Q: What does DD-PBE0 on HSE06 geometries give for In on Si's site next to interstitial Cr in diamond cubic Si (space group Fd-3m) (charge +1, spin 2, about Cs symmetry, nucleus: In with 4 Si at 2.45 to 2.68 Å and 1 Cr at 2.61 Å, part of the defect, 2.61 Å from the atom with the most spin)?
A: The site spin magnetisation (Voronoi-cell integration) is -0.014 electrons.

Task: estimate the r2SCAN result for C on S's site next to W on Mo's site in 2H-MoS2 (space group P63/mmc) (2H polytype, at the measured lattice, charge -1, Cs symmetry, local vibrational mode: the highest of 3, mainly a stretch of W-C).
Answer: ¹²C→¹³C isotope shift of the harmonic frequency for the defect's C atom -23.2 cm-1

Q: What does r2SCAN give for zinc blende Al0.75Sc0.25N with C on 4.17% of the anion sites and O on 4.17% of the anion sites (stress-free, one quasi-random Al36Sc12C2N44O2 cell) (remark: not checked against measurements)?
A: The lattice parameter a is 4.503 Å.

Q: What does r2SCAN give for Sb at the Σ17 (530)[001] symmetrical tilt grain boundary in body-centred cubic Mo (one solute atom per 0.87 nm²) (remark: only its sign was checked against measurements)?
A: The Rice-Wang ΔW$_{sep}$ per solute, no solute migration to a better surface site after cleavage (< 0 embrittling) is -1.63 eV and the solute-induced change in work of separation, without solute migration to a more stable surface site is -0.30 J m-2.